DFT results

* rutile GeO2 (space group P42/mnm), Ir on Ge's site, charge 0, spin 1/2, about D2h symmetry, nucleus: Ir with 6 O at 1.94 to 1.97 Å, part of the defect and with the most spin: PBEsol on HSE06 geometries (remark: transition-metal guests' couplings missed their lab check; the orbital term is left out, and may be large; the isotropic part lacks core polarization) anisotropic ¹⁹³Ir hyperfine constant b (A∥ = a + 2b) -20.8 MHz
* sapphire (Al2O3), aluminum-site iridium, charge +1, spin 1/2, about C3 symmetry, nucleus: Ir with 6 O at 1.97 to 1.99 Å, part of the defect and with the most spin: DD-PBE0 on HSE06 geometries (remark: transition-metal guests' couplings missed their lab check; the orbital term is left out, and may be large; the isotropic part lacks core polarization) anisotropic ¹⁹³Ir hyperfine constant b (A∥ = a + 2b) 23.0 MHz
* monoclinic O2Zr (space group P21/c), zirconium-site iridium, charge +2, spin 3/2, about C1 symmetry, nucleus: Ir with 6 O at 1.87 to 2.01 Å, part of the defect and with the most spin: r2SCAN on HSE06 geometries (remark: transition-metal guests' couplings missed their lab check; the orbital term is left out, and may be large; the isotropic part lacks core polarization; in a test radical the isotropic part was over 25% off the all-electron value) anisotropic ¹⁹³Ir hyperfine constant b (A∥ = a + 2b) 0.95 MHz